DFT results

trigonal Al6Cu3Co(11-20) slab (P3m1), 4.1 Å film
functional: DFT-PBEsol
workfunction: 4.62 eV

tetragonal WTi2(1 1 0) slab (I4/mmm), 13.5 Å film
functional: optB88-vdW
workfunction: 4.71 eV

monoclinic Pt2IrS6 (C2/m), nanosheet, 2 layers
functional: rev-vdW-DF2
workfunction: 5.88 eV

Pt2MnZr, (100)-oriented film, about 8 Å thick, with Ti for the outermost Mn
functional: DFT-HSE06
remark: doubtful
workfunction: 4.06 eV

BaSr, (10-10) film, about 11 Å thick, with Ca for the outermost Ba
functional: DFT-r2SCAN
workfunction: 2.62 eV

tetragonal Cr2W3(1 1 0) slab (P4/mmm), 6.4 Å film
functional: DFT-HSE06
workfunction: 4.91 eV

rhombohedral Al4NiPtRu2(11-20) slab (R-3m), 4.2 Å film
functional: r2SCAN+rVV10
workfunction: 4.92 eV

cubic ZnCuHfMg(1 1 0) slab (F-43m), 6.7 Å film
functional: r2SCAN+SOC
workfunction: 4.33 eV

Zr2MoRh (Fm-3m), (110) surface, 9.2 Å film
functional: r2SCAN+rVV10
workfunction: 4.26 eV

tetragonal Al2CuCo3(1 1 0) slab (P4mm), 7.9 Å film
functional: DFT-HSE06
workfunction: 4.57 eV

monoclinic Ni3Pt2B2(1 1 0) slab (C2/m), 8.4 Å film
functional: DFT-r2SCAN
workfunction: 5.32 eV

rhombohedral VTiZr2N4(11-20) slab (R3m), 4.6 Å film
functional: optPBE-vdW
workfunction: 3.46 eV